With r2SCAN meta-GGA, we obtain for Mn3 Pt5 [Cmmm] a spectral width of the hyperbolic region of 0.00 eV, a chroma in the L*a*b* color space of 4, a L* value of 82, an a* (+ red, − green) of -2, a color coordinate b* of -3 and a minimum principal-axis plasma energy ħω_p,min of 4.16 eV.
With r2SCAN meta-GGA, we obtain for Cu1 Ta2 [I4/mcm] a spectral width of the hyperbolic region of 0.00 eV, a chroma in the L*a*b* color space of 7, a L* value of 80.7, an a* (+ red, − green) of 2, a color coordinate b* of 6 and a minimum principal-axis plasma energy ħω_p,min of 3.52 eV.
With r2SCAN meta-GGA, we obtain for LiNiO2 [C2/m] a spectral width of the hyperbolic region of 0.00 eV, a chroma in the L*a*b* color space of 2, a L* value of 59, an a* (+ red, − green) of 1, a color coordinate b* of -2 and a flat-surface solar absorptance of 76 %.
With r2SCAN+rVV10, we obtain for Pt2InSb [P-6m2] a spectral width of the hyperbolic region of 0.00 eV, a chroma in the L*a*b* color space of 3, a L* value of 78.6, an a* (+ red, − green) of 2, a color coordinate b* of 2 and a minimum principal-axis plasma energy ħω_p,min of 4.64 eV.
With r2SCAN meta-GGA, we obtain for MgPd6Tl [Fm-3m] a spectral width of the hyperbolic region of 0.00 eV, a chroma in the L*a*b* color space of 4, a L* value of 84, an a* (+ red, − green) of -2, a color coordinate b* of 4 and a minimum principal-axis plasma energy ħω_p,min of 4.71 eV.
With r2SCAN meta-GGA, we obtain for Al1 Sn2 Zr5 [I4/mcm] a spectral width of the hyperbolic region of 0.00 eV, a chroma in the L*a*b* color space of 1, a L* value of 73, an a* (+ red, − green) of 0.00, a color coordinate b* of 1 and a minimum principal-axis plasma energy ħω_p,min of 1.91 eV.